{"formula": "c-indium oxide", "case": "N–Si defect pair (NO–SiIn), charge +3, spin 1/2, on the In site with 6 O at a mean 2.19 Å, about C1 symmetry, nucleus: In with 5 O at 2.09 to 2.31 Å, 3.56 Å from the atom with the most spin", "xc": "HSE06", "remark": "the isotropic part lacks core polarization", "Fermi contact hyperfine parameter a of ¹¹⁵In [MHz]": -16.5, "¹¹⁵In dipolar hyperfine coupling T (A∥ = A_iso + 2T) [MHz]": -0.14}
{"formula": "V_O–2Cl complex near the interface of a-SiO₂ on a-InGaZnO₄", "case": "0.8 Å into the amorphous InGaZnO4 from interface 1", "xc": "HSE06", "remark": "one site in one model; includes a wider rearrangement of the stack; its depth differs with its charge; this method missed its lab check", "ε(+2/0) − E_VBM, a-InGaZnO₄ [eV]": 1.17}
{"formula": "single Au atom on suspended single-layer 1H-MoTe₂ with one V_Te in the top face", "case": "where it lands from below", "xc": "r2SCAN+rVV10", "remark": "this method missed its lab check", "z (mid-plane of the sheet = 0) [Å]": -3.81}
{"formula": "ionizing collision of an electron with a free SiHClI molecule producing SiHCl + I⁺ + 2e", "xc": "B2GP-PLYP-D3(BJ)//ωB97X-D3(BJ)", "remark": "not checked against measurements", "0 K thermochemical threshold energy [eV]": 12.23}
{"formula": "amorphous Al2O3 with 7.2 OH per nm²", "case": "reaction O-H* + MoO2Cl2 → O-MoO2Cl* + HCl at a full inhibitor layer of phenol (bound by phenol + OH* → C6H5O* + H2O; 3.6 per nm²), 1.11 nm² cell", "xc": "HSE06-D3(BJ)//r2SCAN+rVV10", "remark": "not checked against measurements; an unconfirmed saddle; one patch of a glass that a learned potential made; the slab has a lower form", "apparent activation energy relative to the separated reactants [eV]": 0.37, "activation barrier relative to the adsorbed state [eV]": 1.07}
{"formula": "trigonal tantalum hemicarbide", "sg": "#164", "case": "Ni diffusion via vacancies, on Ta's site, paired with a vacancy of Ta", "xc": "RPBE on r2SCAN geometries", "remark": "not checked against measurements; activation energies built on it missed their lab check", "migration barrier within the (001) plane [eV]": 3.21, "upper bound on the 3D migration barrier [eV]": 4.58, "E_saddle,max (solute hops) − E_min (solute–vacancy pair) [eV]": 1.89}
{"formula": "amorphous Si3N4", "case": "reaction Si-N + H2 → Si-H + H-N of one molecule with one Si-N bond, at one 1.66 Å bond picked for a low transition state and for a low product, with the attacked Si bonded to 4 N, and the leaving N to 2 Si at an angle of 113° to the bond", "xc": "r2SCAN+rVV10", "remark": "this method missed its lab check on reaction energies; a learned potential made the glass; the attacked bond doesn't fully break", "ΔE_r with respect to the isolated gas molecule and the empty glass host (exothermic if < 0) [eV]": -0.38}
{"formula": "bare ruthenium(0001)", "case": "reaction Ta(NMe2)5 → C10H29N5Ta* + H* (by C-H scission; Ta(NMe2)5 = pentakis(dimethylamido)tantalum) at a full inhibitor layer of acetic acid (bound by AcOH → C2H3O2* + ½ H2; 7.6 per nm²), less one molecule per cell,, 1.57 nm² cell, gas at 10 Pa", "xc": "transition-state theory on rev-vdW-DF2//r2SCAN+rVV10", "remark": "not checked against measurements; a product has no bond to the surface, and might desorb; with estimated vibrations", "log10 of the back-reaction rate constant in s⁻¹ at 250 °C": 0.4}
{"formula": "2H-MoS₂ (P63/mmc) with 6.25% of the S atoms replaced by N (2.3×10²¹ cm⁻³)", "case": "bulk layered crystal, periodic array of neutral dopants, at the undoped r2SCAN+rVV10 lattice, no spin-orbit coupling", "xc": "HSE06 on r2SCAN+rVV10 geometries", "remark": "not checked against measurements; its carriers are neither clearly free nor bound", "change in energy on doping of the lowest level arising from the conduction band edge splitting [eV]": 0.069, "spectral weight carried by the lowest level arising from the conduction-band-edge splitting [%]": 42, "doping-induced energy shift of the second level from the bottom of the split CB edge manifold [eV]": 0.193, "spectral weight of the second-lowest sublevel of the split CBM [%]": 22, "energy change from undoped to doped crystal for the third-lowest sublevel of the conduction band minimum [eV]": 0.320, "spectral weight of the third-lowest level into which the conduction band edge splits [%]": 20}
{"formula": "an isolated pair of neutral Br and Rh atoms", "case": "lowest electronic state found, spin-unrestricted", "xc": "scalar-relativistic Hartree-Fock", "remark": "unlike r2SCAN's", "N_α − N_β at R = 0.3 Å": 2}
{"formula": "Ru(EtCp)2 adsorbed on bare RuAl(110)", "case": "coverage 1.00 per nm², intact", "xc": "rev-vdW-DF2", "remark": "the same calculation in r2SCAN+rVV10 missed its lab check; partly dissociated, with a bond stretched by over 18%; at best metastable, as a reacted form is lower in r2SCAN+rVV10", "E_slab+ads − E_slab − E_ads,free [eV]": -1.62}
{"formula": "orthorhombic nickel monosilicide", "sg": "#62", "case": "F in an interstitial position (Fᵢ), most stable site, F taken from HF with release of H2", "xc": "r2SCAN+rVV10 on rescaled r2SCAN geometries", "remark": "not checked against measurements", "solution energy E_sol excluding zero-point energy [eV]": 3.35, "energy of solution corrected for zero-point vibrations using r2SCAN frequencies [eV]": 3.30}